Simulation summary

crystal, space group, case, theory, remark, result
V2Cl2FBr3, -, sheet, rVV10, doubtful, work function 5.89 eV
MgZn3S2Se2, P3m1, "(11-20) surface, 10.0 Å film", r²SCAN+D3(BJ)-ATM, doubtful: it includes the strain energy of another functional's geometry, surface energy 0.51 J m⁻²
TiW, Cmmm, "(100)-oriented surface, 9.4 Å thin film", EAM (force field), -, surface energy 2.25 J m⁻²
AgCl, R-3m, "substitutional S impurity at the Cl site, +2.4% (111) epitaxial strain, dopant fraction 1/16", PBEsol, -, substitutional energy 1.07 eV
TiSi2-type TiGe2, -, "(010)-oriented surface, 10.8 Å thin film", PBEsol, -, surface energy 1.56 J m⁻²
ordered Sb2Se1.5Te0.5S, Pm, -, PBE+D3(BJ), -, ρ 5.771 g/cm³; mean nearest-neighbor separation 2.770 Å; lattice parameter a 6.962 Å; unit-cell parameter b 4.018 Å; lattice constant c 9.708 Å; lattice angle β of the conventional cell 104.0 °
Ge3Si11, R3m, "neutral Si monovacancy (site 5 of 11), 42-atom host supercell, Si-rich regime", rev-vdW-DF2, doubtful: it includes the strain energy of another functional's geometry, energy of formation 2.87 eV
MnB2, P6/mmm, "substitutional Ag impurity at the Mn site, 1 out of 8", PET-OMat-S (machine-learned potential), -, substitutional energy 4.77 eV